Simulation summary

a mean-field microkinetic model on RPBE//rev-vdW-DF2 (worse than guessing on published processes) gives thermally activated ALD of Ir on the (111) face of iridium by dosing (EtCp)Ir(1,3-CHD) and then H2O2 (doses: 10 Pa for 2 s then 100 Pa for 10 s, with 5 s purges, chd: 1,3-cyclohexadiene) (remark: this model missed its lab check; the model has no sink for the precursor's carbon, so any that stays limits growth; etching; that may be false, as this functional puts deposition too far uphill; etching may be this functional's error) a net Ir growth per cycle (100 °C) of -0.36 atoms/nm², a net Ir growth per cycle (200 °C) of -8.8 atoms/nm², a net Ir growth per cycle (300 °C) of -62 atoms/nm² and a net Ir growth per cycle (400 °C) of -220 atoms/nm².